UV₄P₂ (P4₂/mnm) by r2SCAN -> net magnetic moment 0.00 μB/atom
rutile CrO₂ by PBE -> formation energy -1.90 eV/atom; vs observed: formation enthalpy -598 kJ/mol, or -2.07 eV/atom (298 K)
K₂PbCl₆ (P2₁/c) by HSE06 -> calculated band gap 2.72 eV
Mn₂Be₄As₂Te₃ (I-4m2) by r2SCAN -> formation energy -0.38 eV/atom
EuNbO₄ (I4₁/a) by r2SCAN -> density 6.64 g/cm³, energy above competing phases -88 meV/atom, cohesive energy 6.48 eV/atom
CaPtZn (F-43m) by r2SCAN -> volume 22.3 Å³/atom
2H-LiTaS₂ (P6₃/mmc) by r2SCAN -> bulk modulus 89 GPa
LiAuS (Fddd) by evGW0 -> calculated band gap 2.58 eV
PdCr2O4 (I41/amd) by r2SCAN -> formation energy -1.73 eV/atom
NaCo₂O₄ (Pmma) by r2SCAN+U -> net magnetic moment 0.00 μB/atom
RbCu3O2 (P-3m1) by PBE -> volume 21.0 Å³/atom
L12 ScIr3 (Pm-3m) by r2SCAN -> density 17.16 g/cm³, cohesive energy 7.01 eV/atom, states at Fermi level 1.07 per eV per atom
Hg₂ReO₄(OH) (P-1) by r2SCAN -> formation energy -1.19 eV/atom
Ca₅Cu₂Cd (I4/mcm) by PBE -> volume 29.0 Å³/atom
Fe₃CoB₄ (Pm) by PBE -> net magnetic moment 0.00 μB/atom
Na5Co3Mn2O10 (C2/m) by r2SCAN+U -> density 4.55 g/cm³, energy above competing phases 22 meV/atom
La₂Co₂As (R-3m) by PBE -> calculated band gap 0.00 eV
CrNbO₄ (Pnc2) by r2SCAN+rVV10 -> net magnetic moment 0.50 μB/atom
ScAl(OH)₆ (P2₁) by DD-r2SCANH -> calculated band gap 9.29 eV
CsRbO2 (C2221) by HSE06 -> calculated least direct gap 3.41 eV
FeCrO₃ (Pnma) by r2SCAN -> largest atomic moment 3.53 μB, magnetisation 0.00 T, lead of parallel spins over the best other order -227 meV per magnetic atom
Na₂BO₂(OH) (Pnma) by G0W0 with the Bethe-Salpeter equation (from r2SCAN) -> calculated optical gap by G0W0 and the Bethe-Salpeter equation 6.55 eV, energy of the lowest direct exciton by G0W0 and the Bethe-Salpeter equation 6.55 eV, calculated binding energy of the exciton that the optical gap counts 1.08 eV
BeCN₂ (I-4m2) by PBEsol -> rise of pressure for each kelvin at fixed volume and 300 K by PBEsol 1.24 MPa/K
Ce3Co2B2N3 (I4/mmm) by PBEsol -> log10 of the Kondo temperature in K 3.9, share of the time for which Ce's 4f shell is empty, in the Kondo model 41 %, mean strength of the 4f shell's mixing over the 3 eV below the Fermi level 259 meV
Na₃GdCl₆ (R-3) by r2SCAN -> formation energy -2.29 eV/atom
YCd(CO3)2 (R-3) by r2SCAN -> volume 13.6 Å³/atom
AgFe₂OF₅ (Imm2) by r2SCAN+U fit to orders -> magnon bandwidth by the fit to orders 80 meV, Curie-Weiss temperature by the fit to orders -869 K, magnon speed by the fit to orders 28.2 km/s, mean-field Néel temperature by the fit to orders 822 K
CdCl2-type NiCl₂ by r2SCAN+U+rVV10 -> density 3.60 g/cm³, energy above competing phases -432 meV/atom; vs observed: density 3.51 g/cm³ (hexagonal)
CaPtBe (P6₃/mmc), no spin by r2SCAN -> shear modulus 32 GPa, Young's modulus 86 GPa
HfRe₂ (P6₃/mmc) by PBEsol -> formation energy -0.37 eV/atom
KMn₂SbTe (I4mm) by r2SCAN+rVV10 -> calculated least direct gap 1.02 eV
Tl₂S (R-3m) by r2SCAN+rVV10 -> formation energy -0.41 eV/atom; vs observed: Tl2S (anti-CdI2 type): formation enthalpy -97 kJ/mol